dissociation step *CCC(C)O → *CCO + *C2 on the (10-11) facet of Ru by RPBE//rev-vdW-DF2 -> activation energy from the adsorbed reactant 0.64 eV
dissociation step *CHCN → *CH + *CN on the (110) facet of Mo by rev-vdW-DF2 (remark: this method missed its lab check) -> activation energy from the adsorbed reactant 0.45 eV